ωB97M-V/SMD//B3LYP-D4 with no outer waters gives the aqueous [Au(S2O3)(H2O)]⁻ ion (linear, singlet, ligand bound by 1 S; ligand, in any protonation state: thiosulfate) a partial charge on Au from IAO population analysis of 0.40 e, an IAO charge on the S2O3 ligand of -1.55 e, a q_IAO(H2O ligand) of 0.15 e and an IAO charge on the most positive H of 0.447 e.